substitutional Sn on the Ti site in amorphous TiB$_2$, mean over sites / PBEsol on r2SCAN geometries (remark: not checked against measurements; a learned potential made the glass; other atoms move most in some hops; some hops end in hardly any well; sites were chosen for an easy hop of the host's atom) / jump barrier into an adjacent titanium vacancy: 0.97 eV